## RuCuAl4 (R-3m, No. 166), (11-20) surface plane, 4.0 Å thick film
PBE results
electronic DOS in a window of about ±0.2 eV centered on the Fermi energy: 0.685 states/eV per atom

## wurtzite CdS
MACE-MPA-0 (machine-learned potential) results
formation enthalpy: -0.65 eV atom⁻¹
expt.: formation enthalpy -162 kJ/mol (α (hexagonal), 298 K)